Computed values

[DFT-r2SCAN] tetragonal Sr2AlBiO6 (I4/m), neutral point defect v_O (6-fold site), 30-atom supercell: mean outward shift of the defect site's first shell of neighbours = 0.008 Å, largest shift of a host atom = 0.194 Å
[DFT-HSE06] Ca2CdO3, (001) film, around 10 Å thick, {110} surface in the parent cubic setting: calculated band gap = 2.61 eV